First-principles data

When gaseous Ru(CO)(tBu-dad) (name: carbonyl(1,4-di-tert-butyl-1,4-diazabutadiene)ruthenium) is calculated with ωB97M-V//ωB97X-D3(BJ) (remark: a ground state's spin is unsure), the positive-ion energy change on relaxing from the neutral's geometry (ion undergoes rearrangement) is -0.57 eV and the anion energy change on optimisation from the neutral molecule's geometry is -0.61 eV. We ran ωB97M-V//ωB97X-D3(BJ) on gaseous Cr(CO)5(N2) (name: pentacarbonyl(dinitrogen)chromium) and found that its cation relaxation energy (E_relaxed − E_neutral geometry) is -0.41 eV. When gaseous AsH2(hmds) (name: (bis(trimethylsilyl)amino)arsine) is calculated with ωB97M-V//ωB97X-D3(BJ), the cation relaxation energy (E_relaxed − E_neutral geometry) is -0.82 eV.